Ba$_{3}$MgO$_{4}$ [P2$_{1}$/m, monoclinic] was studied in r2SCAN, where its bulk modulus equals 76 GPa.
Within r2SCAN, SrZnB2O5 [C2] is found to have a net magnetic moment of 0.00 μB per atom.
Within r2SCAN, LiMg$_{2}$Rh$_{2}$Sb [Amm2, orthorhombic] is found to have a formation energy of -0.46 eV per atom.
Within r2SCAN, LiFeAlH$_{6}$ [R3, rhombohedral] is found to have a volume of 6.2 Å³ per atom.
Within HSEsol, RbCuZnTe$_{2}$ [I$\bar{4}$m2, tetragonal] is found to have a net magnetic moment of 0.00 μB per atom.
Within r²SCAN+U, Li$_{2}$CaTiO$_{4}$ [Pc, monoclinic] is found to have a volume of 12.5 Å³ per atom.
Within r2SCAN, Cu3ScAl4O12 [Im-3] is found to have a density of 5.06 g/cm³, an energy above competing phases of 31 meV/atom and a cohesive energy of 5.55 eV/atom.
Within r2SCAN, AgScS$_{2}$ [P1, triclinic] (NM calculation) is found to have a calculated least direct gap of 2.10 eV.
Within r2SCAN, ScPd6Cu [Fm-3m] is found to have a density of 10.36 g/cm³, a cohesive energy of 4.50 eV/atom and a states at Fermi level of 0.81 per eV per atom.
Within r²SCAN+rVV10, KH4Cl5 [I41md] is found to have a volume of 23.6 Å³ per atom.
InMoI$_{2}$Br$_{4}$ [Pmma, orthorhombic] was studied in r²SCAN+U+rVV10, where its formation energy equals -0.77 eV per atom.
CsVF3 [P63/mmc] (double counting: following, kelvin: 600) was studied in PBEsol+DMFT at 600 K, paramagnetic, where its paramagnet's gap by DMFT equals 3.5 eV, its paramagnet's largest lasting local moment along one axis by DMFT equals 2.9 μB and its largest instantaneous local moment along one axis by DMFT equals 2.98 μB.
Within r²SCAN+rVV10 with independent particles and HSE06's gap, where absorption reaches 1 per μm, lead hydroxide [Pna2$_{1}$, orthorhombic] (gap: HSE06, wavelength: 589, thickness: 500) (remark: by direct transitions alone, 0.03 eV above the indirect gap) is found to have a photon energy at which absorption reaches 1 per μm of 4.77 eV.
wurtzite-stannite Cu$_{2}$HgGeS$_{4}$ [Pmn2$_{1}$, orthorhombic] was studied in HSE06, where its calculated band gap equals 1.19 eV. Experimentally, it has a band gap of 1.6 eV (high-temperature orthorhombic).
MnF2·2H2O [C2/m] was studied in r²SCAN+rVV10, where its calculated least direct gap equals 3.27 eV.
Within r²SCAN+rVV10, AgHgSCl [P2/m, monoclinic] is found to have a formation energy of -0.49 eV per atom.
Ti$_{2}$TcAu [Fm$\bar{3}$m, cubic] was studied in r2SCAN, where its density equals 10.30 g/cm³, its energy above competing phases equals 78 meV/atom, its cohesive energy equals 5.19 eV/atom and its states at Fermi level equals 0.98 per eV per atom.
Within PET-MAD corrected by r²SCAN, Ba3Al4O9 [C2] (temperature: 1200) is found to have a mean linear thermal expansion from 300 K to 1200 K in dynamics under a potential corrected by DFT of 9.2 10⁻⁶/K, a largest less least expansion among the cell's axes, from 300 K to 1200 K, in dynamics under a potential corrected by DFT of 9.8 10⁻⁶/K and a size of the mean linear thermal expansion from 300 to 1200 K of 9.2 10⁻⁶/K.
Within r²SCAN+U, iron dioxide [Pbca, orthorhombic] is found to have a formation energy of -1.09 eV per atom.
Within r2SCAN, SrCaCu2O4 [P4/mmm] is found to have a largest atomic moment of 0.46 μB, a magnetisation of 0.00 T and a lead of parallel spins over the best other order of -34 meV per magnetic atom.
Within r2SCAN, Pt$_{3}$Pb$_{2}$S$_{2}$ [R$\bar{3}$m, rhombohedral] is found to have a calculated band gap of 0.00 eV.
Li$_{6}$Cu$_{2}$ZnO$_{6}$ [C2/m, monoclinic] was studied in constrained RPA (on PBEsol's bands without spin), where its repulsion U in the frontier d bands by constrained RPA equals 3.4 eV, its ratio U/W of the frontier d bands by constrained RPA equals 3.50 and its ratio of the cost of moving an electron between two ions to its orbitals' spread by hopping equals 4.41.
CoFe$_{2}$TcO$_{6}$ [R3, rhombohedral] was studied in r²SCAN+U, where its energy above competing phases equals 23 meV/atom.
Within r2SCAN, CmFe$_{4}$P$_{12}$ [Im$\bar{3}$, cubic] is found to have a largest atomic moment of 6.67 μB, a magnetisation of 0.31 T, a size of the spin polarisation at Fermi level of 82 % and a lead of parallel spins over the best other order of 14 meV per magnetic atom.